According to B2GP-PLYP-D3(BJ)//ωB97X-D3(BJ), the gas-phase dissociative electron attachment e⁻ + ZrMeF3 → ZrMeF2⁻ + F (remark: not checked against measurements) has an E_th (thermochemical, 0 K) of 6.03 eV.